Calculations on monolayer arsenene on Td-MoTe2 with r2SCAN+rVV10 yield a rigid work of separation of 0.273 J m⁻², a height of the monolayer above the substrate surface of 3.22 Å, a WF of the contact of 4.83 eV and a vacuum level shift on adding the 2D layer of -0.0245 eV.